| Formula | System | Method | Remark | Result |
|---|---|---|---|---|
| near-interface trivalent silicon (two Si back bonds, one O back bond), SiO<sub>2</sub> on Si(001) | 1.2 Å into the Si from interface 1, total charge -1, reaction: Si-H → H in one of that atom's back bonds | HSE06 + transition-state theory with a kT/h prefactor | one path at one site in one model; a carrier stays in the bands, so the reacting atoms have another charge; this method missed its lab check | log10 of the zero-point-corrected forward rate per second (at 125 °C) -12.7; log10 of the zero-point-corrected forward rate per second (at 400 °C) -2.0 |
| Si dangling orbital (•Si≡Ge2Si) in the near-interface region of HfO<sub>2</sub>/SiO<sub>2</sub> on (001)-oriented Si<sub>0.75</sub>Ge<sub>0.25</sub> strained to the Si lattice | 0.6 Å into the Si0.75Ge0.25 from interface 4, the lower (001) face of Si0.75Ge0.25 against SiO2, total charge 0, reaction: Si• + HF → Si-F + H | r2SCAN+rVV10 + transition-state theory with a kT/h prefactor | one path at one site in one model; a route with other bond changes is lower; the released atom ends up bonded, not free; not checked against measurements | log10 of the zero-point-corrected forward rate per second (at 125 °C) -3.8; log10 of the zero-point-corrected forward rate per second (at 400 °C) 3.3; log10 of the zero-point-corrected reverse rate per second (at 125 °C) -6.7; log10 of the zero-point-corrected reverse rate per second (at 400 °C) 1.5 |
| trivalent silicon defect bonded to three Si atoms near the interface of HfO<sub>2</sub>/SiO<sub>2</sub> on Si(001) | 0.6 Å into the Si from interface 4, the lower (001) face of Si against SiO2, total charge 0, reaction: Si• + HF → Si-F + H | HSE06 + transition-state theory with a kT/h prefactor | one path at one site in one model; the released atom ends up bonded, not free; the reactants have a lower arrangement; not checked against measurements | log10 of the zero-point-corrected forward rate per second (at 125 °C) -2.2; log10 of the zero-point-corrected forward rate per second (at 400 °C) 4.2 |
| undercoordinated Si atom with three O neighbours near the interface of 4H-SiC/SiO<sub>2</sub> on the polar faces of the 4H-SiC | 4.6 Å into the amorphous SiO2 from interface 1, the Si face, (0001), of 4H-SiC against SiO2, total charge 0, reaction: Si• + HF → Si-F + H | HISS + transition-state theory with a kT/h prefactor | one path at one site in one model; the released atom ends up bonded, not free; an end point may not be fully relaxed; more than one step, with one saddle converged; the reactants have a lower arrangement; not checked against measurements | log10 of the zero-point-corrected forward rate per second (at 125 °C) 2.0; log10 of the zero-point-corrected forward rate per second (at 400 °C) 6.7 |
| V_O near the a-SiO<sub>2</sub>/a-InGaZnO<sub>4</sub> interface | 6.4 Å into the amorphous InGaZnO4 from interface 1, total charge +2, reaction: H in the O vacancy + H on a nearby anion → the vacancy + H2 | r2SCAN + transition-state theory with a kT/h prefactor | one path at one site in one model; the reactants have a lower arrangement; not checked against measurements | log10 of the zero-point-corrected forward rate per second (at 125 °C) 2.8; log10 of the zero-point-corrected forward rate per second (at 400 °C) 7.2 |